{"formula": "a-InGaZnO4 obtained at a quenching rate of 3 K ps⁻¹", "case": "O atom (neighbours Ga at 1.94 Å (which has 5 O), In at 2.08 Å (5 O), In at 2.20 Å (6 O), In at 2.24 Å (6 O)), quenched sample no. 4, free of defects, convolved with a 1 eV broadening function, energies calibrated on the observed peak of ZnO", "xc": "r²SCAN with a full core hole", "remark": "not checked against measurements; a learned potential made the glass", "O K-edge absorption intensity at the top of peak 1 of 2 (as a cross section) [Mb]": 1.07, "O K-edge XAS intensity at the top of peak 2 of 2 (as a cross section) [Mb]": 0.88}
{"formula": "non-crystalline In-Ga oxide of metal composition In:Ga = 1:1", "case": "O atom (of a hydroxyl; neighbours Ga at 1.93 Å (which has 5 O), In at 2.12 Å (5 O); H at 0.993 Å; 0.99 Å from the defect) at interstitial H (charge +1; as a hydroxyl; nearest metals Ga at 2.4 Å, In at 2.6 Å, In at 2.6 Å, In at 2.9 Å and In at 3.2 Å), 1 eV smearing, energy calibration from the experimental ZnO peak position", "xc": "LAK with a full core hole on r²SCAN geometries", "remark": "not checked against measurements; a learned potential made the glass", "O K-edge absorption intensity at the top of peak 1 of 2 (as a cross section) [Mb]": 1.57, "O K-edge XAS intensity at the top of peak 2 of 2 (as a cross section) [Mb]": 0.39}
{"formula": "amorphous In-Ga-Zn oxide (In:Ga:Zn = 2:1:1)", "case": "O atom (of a hydroxyl; neighbours Ga at 1.87 Å (which has 4 O), Ga at 1.94 Å (6 O); H at 1.007 Å; 1.01 Å from the defect) at interstitial H (charge +1; as a hydroxyl; nearest metals Ga at 2.3 Å, In at 2.4 Å, Ga at 2.5 Å, Ga at 2.8 Å and In at 3.0 Å), 1 eV broadening, energy scale calibrated to ZnO's measured peak", "xc": "r²SCAN with a full core hole", "remark": "not checked against measurements; a learned potential made the glass", "O K-edge absorption intensity at the top of peak 1 of 2 (as a cross section) [Mb]": 1.16, "O K-edge XAS intensity at the top of peak 2 of 2 (as a cross section) [Mb]": 1.33}
{"formula": "amorphous phase of In-Ga-Zn-O with 5:1:6 cation stoichiometry", "case": "O atom (neighbours Zn at 1.94 Å (which has 4 O), Zn at 2.01 Å (5 O), Zn at 2.04 Å (4 O), In at 2.05 Å (4 O)), quenched sample no. 4, free of defects, convolved with a 1 eV broadening function, energies calibrated on the observed peak of ZnO", "xc": "r²SCAN with a full core hole", "remark": "not checked against measurements; a learned potential made the glass", "O K-edge absorption intensity at the top of peak 1 of 3 (as a cross section) [Mb]": 1.22, "O K-edge XAS intensity at the top of peak 2 of 3 (as a cross section) [Mb]": 0.59, "peak absorption cross section σ_peak at the oxygen K edge (3rd peak out of 3) [Mb]": 0.42}